Formula, Symmetry, Case, Theory, Remark, Result
manganese(II) chloride, "Ccce, orthorhombic", "V_Mn⁰ defect, 24-atom simulation cell", vdW-DF-cx, -, net spin moment of the cell 3 μB; largest spin moment on one atom 4.491 μB
Sr2HfTiO6, P4mm, -, PBEsol, -, lattice constant a 5.624 Å; lattice constant c 4.087 Å; density 6.391 g/cm³; mean distance to the nearest neighbour 2.079 Å; mean distance from Sr to its 12 nearest neighbours 2.844 Å
CaMnBi2, P4/nmm, "(100) surface, 9.1 Å film", PET-OMat-S (machine-learned potential), not the ground state, surface energy 0.39 J/m²
In3Al2GaZn3O12, "Cm, monoclinic", -, SevenNet-l3i5 (machine-learned potential), -, volume 11.8 Å³ per atom